Simulation summary

- monoclinic LaBe12Si (space group C2/m, #12): DFT-r2SCAN net moment 0.00 μB/atom
- Ac3AlO6 (space group Cmc21), interstitial H: the study of a defect (r2SCAN, against HSE06's band edges) defect's formation energy in mid-gap, under the growth that favours it 0.36 eV
- tetragonal MnTiO4 (space group P4/m, #83): r2SCAN+U (remark: the magnetic order is undecided) largest atomic moment 2.66 μB, magnetisation 0.48 T, lead of parallel spins over the best other order 0.0 meV per magnetic atom
- (2-1-13)-oriented rhombohedral Li3Ti7Ir7Cu3Ga3Sb4 surface (space group R3, #146): DFT-r2SCAN (remark: may be polar) surface energy 1.62 J/m2
- tetragonal Co4Ni15OsPt20 (space group I4/m, #87): DFT-PBEsol density 16.69 g/cm³, energy above competing phases 26 meV/atom, states at Fermi level 1.47 per eV per atom
- tetragonal Li2AgAlAs2 (space group I-42d, #122): DFT-HSE06 calculated least direct gap 1.67 eV, calculated band gap with spin-orbit coupling 1.61 eV
- monoclinic Ir4Cu2Ga9 (space group Cm, #8), spin-unpolarized: DFT-r2SCAN energy of formation -0.38 eV/atom
- monoclinic Zr2Se3S3 (space group Pm, #6): DFT-r2SCAN energy of formation -1.31 eV/atom